At the r2SCAN+U+rVV10 level, Fr₃CoO₃ in P2₁/m shows an average Bader volume of Fr of 38.0 Å3, an average Bader volume of Co of 14.2 Å3 and an average Bader volume of O of 18.4 Å3.
According to r²SCAN, BaCoZnGa₂ in P4/mmm has an average Bader volume of Ba of 25.9 Å3, an average Bader volume of Co of 15.7 Å3, an average Bader volume of Zn of 19.5 Å3 and an average Bader volume of Ga of 21.3 Å3.
According to r²SCAN, Ag₃AuSn₆ in P2₁/c has an average Bader volume of Ag of 20.6 Å3, an average Bader volume of Au of 24.4 Å3 and an average Bader volume of Sn of 25.0 Å3.
At the r2SCAN+rVV10 level, MnRuSb₆ in C2/m shows an average Bader volume of Mn of 14.0 Å3, an average Bader volume of Ru of 19.5 Å3 and an average Bader volume of Sb of 28.4 Å3.